Simulation summary

## gaseous Sb(N(CH3)2)2I
ωB97X-D3(BJ) results
permanent dipole moment: 2.35 D

## gaseous PH2SiH3
ωB97X-D3(BJ) results
permanent dipole moment: 0.73 D

## gaseous Pt(CH3)2(NH2)2(CO)2
ωB97X-D3(BJ) results
permanent dipole moment: 3.06 D

## gaseous Fe(C5H4tBu)(P5), from the crystal with space group Pnma, 12 formula units per primitive cell
rev-vdW-DF2 results
total dipole moment: 3.74 D
mean Fe-P bond length: 2.368 Å
mean Fe-C bond length: 2.079 Å

## gaseous Ti(N(SiH3)2)(N(CH3)2)3
ωB97X-D3(BJ) results
permanent dipole moment: 2.82 D

## gaseous VCl3(NEt2), name: trichloro(diethylamido)vanadium
ωB97M-V without VV10//ωB97X-D3(BJ) results
total dipole moment: 4.79 D

## gaseous doublet Co(SiH3)2Cl2
ωB97X-D3(BJ) results
remark: a species has a lower, rearranged form; a species is a high-lying doublet, not what would really form
permanent dipole moment: 1.62 D

## gaseous MoH(OSi(OSiH3)3)(CO)5
ωB97X-D3(BJ) results
permanent dipole moment: 1.96 D